DFT results

With r2SCAN+rVV10, we obtain for the reaction SiH2CH3* + H* → SiH2* + CH4(g) (elimination from an adsorbed fragment; the group's CH3 leaves with the other site's H) at two bonded surface atoms (Si-SiH2CH3 and Si-H) on otherwise hydrogen-covered (110) surface of silicon (1.25 nm² cell) a change in the cell's outward dipole (at the transition state, from the surface before the step) of 0.48 e Å, a Hirshfeld charge of the reacting H atom (at the transition state) of 0.03 e and a Hirshfeld charge of the reacting C atom (at the transition state) of -0.13 e.
With r2SCAN+rVV10, we obtain for the etch step (*O)3Ti(OH) + HCl(g) → (*O)3TiCl + H2O(g) (HCl replacing OH; Ti in place of the reacting Si atom) on (101)-oriented α-cristobalite SiO2 with 4.9 single surface silanol groups per square nanometer (1.63 nm² cell) a change in the cell's outward dipole (after the step, with any gaseous product gone, from the surface before the step) of -0.09 e Å.